Computed values

[r2SCAN+rVV10] O-covered Nb(110) at a coverage of 26.1 O atoms/nm², starting from the clean surface, 0.92 nm² cell (remark: a rebuilt layer, which a real surface needn't reach): Q_Bader (mean) of added O bound to 4 Nb = -1.27 e, mean bonded O-Nb interatomic distance, added O attached to 4 Nb = 2.151 Å
[r2SCAN+rVV10] initially adsorbate-free β-Si3N4(0001) surface in a rearranged configuration, carrying adsorbed Cl at 4.0/nm², 1.50 nm² cell (remark: a rebuilt layer, which a real surface needn't reach): Q_Bader (mean) of added Cl bound to 1 Si = -0.78 e, mean bonded Cl-Si interatomic distance, added Cl attached to 1 Si = 2.036 Å
[r2SCAN+rVV10] hydroxylated monoclinic ZrO2(001), with 7.5 bridging OH per nm², after adsorbing 0.9 HF per nm², 1.07 nm² cell: Q_Bader (mean) of added H bound to 1 O = 0.61 e, mean bonded H-O interatomic distance, added H attached to 1 O = 0.965 Å
[r2SCAN+rVV10] initially bare 4H-SiC(11-20), after adsorbing 3.7 HBr per nm², 1.07 nm² cell: Q_Bader (mean) of added H bound to 1 C = 0.08 e, mean bonded H-C interatomic distance, added H attached to 1 C = 1.096 Å
[r2SCAN+rVV10] diamond(100)-(2×1):H (one H on each dimer atom) with 4.0 HCl/nm² adsorbed, 1.01 nm² cell (remark: a rebuilt layer, which a real surface needn't reach): Q_Bader (mean) of added H bound to 1 C = 0.00 e, mean bonded H-C interatomic distance, added H attached to 1 C = 1.073 Å
[r2SCAN+rVV10] initially bare monoclinic WO3 (001) surface after exchanging 3.7 O nm⁻² for 2 F apiece, 1.08 nm² cell (remark: a rebuilt layer, which a real surface needn't reach): Q_Bader (mean) of added F bound to 1 W = -0.60 e, mean bonded F-W interatomic distance, added F attached to 1 W = 1.855 Å